[r2SCAN + Boltzmann transport with a constant relaxation time] Ca₃Ni₄Ga₄ (space group I-43m), r2SCAN structure (remark: this method missed its lab check on Hall coefficients for a constant mean free path): ordinary Hall coefficient R_0 in the weak-field limit at 295 K (negative for electron-like carriers) = -2.87 ×10⁻¹⁰ m³/C
[CCSD(T)//ωB97X-D3(BJ)] the gas-phase ion-pair formation e⁻ + PhCOOH → Ph⁺ + HOCO⁻ + e⁻, parent molecule: benzoic acid (remark: not checked against measurements): thermochemical reaction threshold ΔE(0 K) = 11.37 eV
[LAK] Hf₂PbC MAX phase (remark: not checked against measurements): Fermi surface area (both spin channels included) = 23.3 Å⁻², Fermi velocity averaged over the Fermi surface = 7.99 ×10⁵ m/s, density of states at the Fermi level = 0.364 states/(eV atom)
[r2SCAN + Boltzmann transport with electron-phonon scattering] anti-rutile Ti₂N (remark: this method missed its lab check on Hall coefficients for a constant mean free path; so anisotropic that a polycrystal's value can lie far from the mean): 295 K ordinary Hall coeff. (low field, B along a, − for electrons, + for holes) = -2.70 ×10⁻¹⁰ m³/C, ordinary Hall coefficient R_0 in the low-field limit (T = 295 K, H ∥ c, negative for electrons) = 13.9 ×10⁻¹⁰ m³/C, direction-averaged initial slope dρ_H/dB of the ordinary Hall resistivity at 295 K (negative if electron-like) = 2.84 ×10⁻¹⁰ m³/C, phonon-limited Hall mobility at 295 K from direction-averaged transport coefficients = 12 cm²/(V s)
[PBEsol + non-self-consistent spin-orbit coupling on rescaled r2SCAN geometries] WC (space group P-6m2), free-standing 0.43 nm thick (0001) film, 3 atomic layers, both faces W-terminated, 300 K, current along [11-20] (remark: not checked against measurements): G_ball/W (ΔE_F = -0.2 eV) = 3.33 G₀/nm, G_ball/W (ΔE_F = -0.1 eV) = 3.18 G₀/nm, G_ball/W (ΔE_F = +0.1 eV) = 4.33 G₀/nm, G_ball/W (ΔE_F = +0.2 eV) = 5.55 G₀/nm
[B2GP-PLYP-D3(BJ)//ωB97X-D3(BJ)] gas-phase ion-pair formation e⁻ + IrCp(C2H4) → IrCp⁻ + C2H4⁺ + e⁻ (remark: not checked against measurements): thermochemical reaction threshold ΔE(0 K) = 12.27 eV
[HSE06 on r2SCAN geometries] amorphous multicomponent oxide with In, Ga and Zn cations in a mole ratio of 3:2:1, Ga atom (bonded to 5 O at 1.86 to 2.09 Å), defect-free, quenched sample 1 (remark: such values missed their lab check; a learned potential made the glass): ⁷¹Ga quadrupole coupling constant (C_Q) = -12.2 MHz
[ωB97M(2)//PBE0-D3(BJ)] gas-phase reaction Si(OMe)4 + HF → SiF(OMe)3 + MeOH (remark: not checked against measurements): ΔH_298K for the reaction = -34.9 kJ/mol
[HISS + one-dimensional multiphonon theory with HSE06 coupling] zinc-blende InP (space group F-43m), vacancy of P, net spin 0 μB at charge +3 and 1 μB at charge +2 (remark: one charge is never the lowest (negative U); other routes probably dominate; such values missed their lab check badly, and real capture can be far faster): direct multiphonon hole capture cross-section at 300 K, charge state +2 = 3.5e-19 cm²
[hybrid DFT (HSE06)] alpha-quartz SiO₂ (space group P3₂21), Ag dopant on a Si site (Ag_Si), charge -2, spin 1/2, about C2 symmetry, nucleus: O with 1 Si at 1.55 Å and 1 Ag at 2.19 Å, 2.19 Å from the atom with the most spin, mean of 2 alike: p-orbital spin population in the atom's PAW sphere = 0.067 electrons
[r2SCAN+rVV10] freestanding (011)-oriented ZrO₂ thin film 8 cation layers thick, cut from the ferroelectric orthorhombic Pca2_1 phase, polar axis c, with 2 H2O taken up on each face and 1 × (H⁺ taken off on the positive face and H⁺ added on the negative face) per 38 Å² cell (remark: not checked against measurements): mean bond distance to the cation for 1-coordinate H₂O on the negatively polarised face = 2.33 Å, average Bader charge q_B of H₂O attached to 1 cation on the negatively polarised face = 0.02 e
[HSE06-D3(BJ)//r2SCAN+rVV10 with a CCSD(T) cluster correction] (2×1) phase of Cl-covered Si(001), reaction H(g) + Cl* → HCl(g) (abstraction by a radical) at a surface Si atom, 2.36 nm² cell (remark: r2SCAN+rVV10 missed its lab check on barriers): ΔE‡ (from the adsorbed state) = 0.52 eV, E_TS relative to separated reactants = 0.50 eV, activation energy of the reverse reaction starting from the adsorbed products = 1.04 eV, overall reaction barrier, maximum energy rise from any state to a subsequent state, including product desorption = 0.52 eV